Simulation summary

r2SCAN predicts that the (1 1 0) MnV3 surface (No. 225) (4.1 Å film) has a mean nearest-neighbour (NN) spacing of 2.334 Å, a film thickness t from the outermost nuclear positions of 2.252 Å and a shortest nearest-neighbor distance of 2.278 Å.